Calculated properties

Within r²SCAN with spin–orbit coupling, Pt₂Ge₃ in No. 62 (remark: The undoped crystal's own electrons and holes change the coefficient by 10 μV/K or more up to 10²¹ per cm³ at 300 K, up to 10²¹ at 600 K and up to 10²¹ at 900 K, and the second set's often at heavier doping and lower temperature too. Those values, of which some even have their sign reversed, hang on the overlap, and on giving electrons and holes the same relaxation time) is found to have a c-axis Seebeck coefficient αc (undoped, T = 300 K) of -2 uV/K, a c-axis Seebeck coefficient αc (undoped, T = 600 K) of -3 uV/K and a c-axis Seebeck coefficient αc (undoped, T = 900 K) of -1 uV/K.

MoNiP₂ in No. 194 was studied in HSE06 with spin–orbit coupling, where its Seebeck coefficient S of the undoped material at 900 K equals -3 uV/K.

Within HSE06 with spin–orbit coupling, YCu₂ScO₂Se₂ in No. 99 is found to have a Seebeck coefficient S of the undoped material at 900 K of 146 uV/K.

Ba₂InGaS₅ in No. 36 was studied in r²SCAN with spin–orbit coupling, where its Seebeck coefficient S of the undoped material at 900 K equals -836 uV/K.